We ran HSE06 on Te-site As in Ba$_2$GeTe$_2$F$_2$ [P-4m2, No. 115] (1/8 substitution) (remark: doubtful: it includes the strain energy of another functional's geometry) and found that its ΔE$_{sub}$ is 1.4 eV.